formula	space group	system	theory	Bader charge of Y (ground state) [e]	change in the Bader charge of Y (from the perfect crystal) [e]
cubic Y$_{2}$O$_{3}$	#206	Zr substituting for Y (ZrY), charge -1, on the Y site with 6 O at 2.25 to 2.33 Å, atom: Y with 6 O at 2.24 to 2.45 Å, 3.5 Å from the defect	r2SCAN meta-GGA	2.09	-0.11